Computed values

Sr2TiPtO6 (space group I4/m), Bi substituting for Pt, 1 in 4
functional: PBEsol
remark: doubtful
total magnetization of the cell: 0.105 μ_B
max. atomic spin moment ms: 0.016 μ_B

tetragonal iron gallium silicide (Fe2GaSi) (space group No. 123), aluminum replacing iron, 1 of 16 replaced
functional: PBEsol
remark: doubtful
total magnetization of the cell: 0.000 μ_B

Ca2CdO3 (space group P-3m1), Cl substituting for O (next to 3 Ca and 3 Cd), 1 in 12
functional: r2SCAN
remark: doubtful: the moment doesn't fit the electron count, so bands are partly filled on this k-mesh
total magnetization of the cell: 0.555 μ_B
max. atomic spin moment ms: 0.067 μ_B

monoclinic zinc molybdenum oxide (ZnMoO4) (space group No. 13), silicon replacing zinc, 1 of 4 replaced
functional: PBEsol
remark: doubtful
total magnetization of the cell: 1.954 μ_B

alpha-PbO2 (space group Pbcn), In substituting for Pb, 1 in 8
functional: r2SCAN+rVV10
total magnetization of the cell: 1.045 μ_B
max. atomic spin moment ms: 0.465 μ_B

orthorhombic barium magnesium lanthanum oxide (BaMgLa2O5) (space group No. 71), neutral barium monovacancy, simulation box of 45 atoms
functional: PBEsol+D3(BJ)
total magnetization of the cell: 2 μ_B
max. atomic spin moment ms: 0.112 μ_B

ferroelectric LiTaO3 (space group No. 161), barium replacing tantalum, 1 of 8 replaced
functional: r2SCAN
total magnetization of the cell: 3 μ_B
max. atomic spin moment ms: 0.576 μ_B

tetragonal beryllium cadmium selenide (BeCdSe2) (space group No. 122), neutral cadmium monovacancy, simulation box of 32 atoms
functional: PBEsol
remark: doubtful: the moment doesn't fit the electron count, so bands are partly filled on this k-mesh
total magnetization of the cell: 1.185 μ_B
max. atomic spin moment ms: 0.122 μ_B

monoclinic calcium vanadium oxide (CaV2O6) (space group No. 15), titanium replacing vanadium, 1 of 8 replaced
functional: r2SCAN+rVV10
total magnetization of the cell: 1 μ_B
max. atomic spin moment ms: 0.789 μ_B

alpha-quartz GeO2 (space group No. 152), iron replacing germanium, 1 of 9 replaced
functional: PBEsol
total magnetization of the cell: 4 μ_B
max. atomic spin moment ms: 2.856 μ_B

rhombohedral lithium lanthanum iron oxide (LiLa2FeO6) (space group No. 148), yttrium replacing lanthanum, 1 of 8 replaced
functional: r2SCAN+rVV10
remark: not the ground state
total magnetization of the cell: 12 μ_B
max. atomic spin moment ms: 2.445 μ_B

8H-SiC (space group No. 186), manganese replacing silicon (site 2 of 4), 12.5% Mn doping
functional: LDA (VWN)
remark: doubtful: the moment doesn't fit the electron count, so bands are partly filled on this k-mesh
total magnetization of the cell: 2.037 μ_B
max. atomic spin moment ms: 1.932 μ_B